[MACE-MPA-0 (machine-learned potential)] Ni2AuGa [Pmma] (remark: without LO-TO splitting): highest Γ-point phonon frequency = 217 cm^-1
[PET-OMat-S (machine-learned potential)] LaScNi2Si2 [P-3m1] (remark: without LO-TO splitting): highest Γ-point phonon frequency = 330 cm^-1
[PET-MAD-S 1.6 (machine-learned potential)] MoIr5 [C2/m] (remark: without LO-TO splitting): highest Γ-point phonon frequency = 186 cm^-1
[GGA-PBEsol] ordered In0.5GaAl0.5Se3 [C2/c] (remark: without LO-TO splitting): highest Γ-point phonon frequency = 305 cm^-1
[GGA-PBEsol] YZr2Zn [P4mm] (remark: without LO-TO splitting): highest Γ-point phonon frequency = 180 cm^-1
[PET-OMat-S (machine-learned potential)] Cu4Al3 [R3m] (remark: without LO-TO splitting): highest Γ-point phonon frequency = 357 cm^-1
[GGA-PBEsol] HgGa2Po4 [I-42m] (remark: without LO-TO splitting): highest Γ-point phonon frequency = 195 cm^-1
[SevenNet-0 (machine-learned potential)] RuRh4 [I4/m] (remark: without LO-TO splitting): highest Γ-point phonon frequency = 186 cm^-1
[GGA-PBEsol] Ti5PtZn2 [I4/mmm] (remark: without LO-TO splitting): highest Γ-point phonon frequency = 307 cm^-1
[GGA-PBEsol] Ta5Pt [Cmmm] (remark: without LO-TO splitting): highest Γ-point phonon frequency = 188 cm^-1
[PET-OMat-S (machine-learned potential)] Fe7Co2 [P-3m1] (remark: without LO-TO splitting): highest Γ-point phonon frequency = 280 cm^-1
[PET-MAD-S 1.6 (machine-learned potential)] Ag2GaBS4 [I-4] (remark: without LO-TO splitting): highest Γ-point phonon frequency = 583 cm^-1